Hf2Ti2N (Cmmm) by r²SCAN-L -> density of states within about 0.4 eV of the Fermi level 0.809 states/eV per atom
Ag2InO4Sc (P-3m1), (11-20) surface, 8.1 Å film by r2SCAN -> surface energy 1.11 J/m²
Co8Cr (I4/mmm), Mn incorporated on the Co sublattice (next to 11 Co and 1 Cr), 1 in 24 by PBEsol (remark: doubtful) -> density of states within about 0.4 eV of the Fermi level 1.326 states/eV per atom, spin polarisation near the Fermi level -36.75 %, net spin moment of the cell 26.06 μB, largest spin moment on one atom 1.969 μB
CoFe (P4mm) by r2SCAN -> density of states within about 0.4 eV of the Fermi level 0.461 states/eV per atom, spin polarisation near the Fermi level -44.23 %, largest spin moment on one atom 2.968 μB; vs measured: CoFe (Pm-3m): ordered moment 2.9 μB (for Fe)
CrRh2Te4 (C2/m), (001) surface, 17.8 Å film by HSE06 -> density of states within about 0.2 eV of the Fermi level 0.284 states/eV per atom, spin polarisation near the Fermi level 40.22 %, largest spin moment on one atom 3.583 μB
HfNi4P4TiZr (Pm) by HSE06 (remark: doubtful: the average over energy may be far from the value at the Fermi level itself, and can even change the other way) -> density of states within about 0.4 eV of the Fermi level 0.189 states/eV per atom
AlAs4Ga6P3 (Cm), neutral As-site vacancy (site 1 of 4), 42-atom cell by HSE06 (remark: doubtful) -> net spin moment of the cell 1 μB
KNaRbSb (F-43m), (110) surface, 8.6 Å film by PET-OMat-S (machine-learned potential) -> surface energy 0.21 J/m²